DFT results

PtGeO2 (space group P4mm) was studied in rev-vdW-DF2, where its formation enthalpy equals -0.6 eV atom⁻¹.

Gd3Ni13C2 (space group #191) was studied in PBE+U, where its formation enthalpy equals -0.3 eV atom⁻¹.

Within DFT (PBE), In3Li5O4 (space group #3) is found to have a formation enthalpy of -1.3 eV atom⁻¹.

Within PET-MAD-S 1.6 (machine-learned potential), La2Pd2Bi (space group P4/mbm) is found to have a formation enthalpy of -1.0 eV atom⁻¹.

InB5N2Sb4 (space group #156) was studied in MACE-MPA-0 (machine-learned potential), where its formation enthalpy equals 0.4 eV atom⁻¹.

Within DFT (PBE), NaNdO2 (space group I41/amd) is found to have a formation enthalpy of -2.6 eV atom⁻¹.

Within LAK, cubic PbHfO3 (space group #221) (remark: doubtful: it includes the strain energy of another functional's geometry) is found to have a formation enthalpy of -2.9 eV atom⁻¹.

Within PBE+D3, β-Ge3N4 (remark: doubtful: it includes the strain energy of another functional's geometry) is found to have a formation enthalpy of -0.1 eV atom⁻¹. Measurements on Ge3N4 (phase not stated) find a formation enthalpy of -0.0935 eV/atom (298 K).

Within WC, ScAlO3 (space group R3c) (remark: doubtful: it includes the strain energy of another functional's geometry) is found to have a formation enthalpy of -3.3 eV atom⁻¹.

GeBiSbTe4 (space group #160) was studied in DFT (LDA), where its formation enthalpy equals -0.1 eV atom⁻¹.

InGa7Te3Se5 (space group #156) was studied in DFT (LDA), where its formation enthalpy equals -0.4 eV atom⁻¹.

Cs2Pb2Cl3Br3 (space group #47) was studied in DFT (PBE) (remark: doubtful: it includes the strain energy of another functional's geometry), where its formation enthalpy equals -1.5 eV atom⁻¹.

PbLa2TiO6 (space group R-3) was studied in DFT (PBE), where its formation enthalpy equals -2.8 eV atom⁻¹.

Within DFT (LDA), GaIn2N3 (space group P3m1) (remark: doubtful: it includes the strain energy of another functional's geometry) is found to have a formation enthalpy of -0.5 eV atom⁻¹.

Within DFT (PBE), PbHg2ZnTe4 (space group #38) (remark: doubtful: it includes the strain energy of another functional's geometry) is found to have a formation enthalpy of -0.2 eV atom⁻¹.

Within DFT (PBEsol), BPO4 (space group #5) is found to have a formation enthalpy of -2.2 eV atom⁻¹.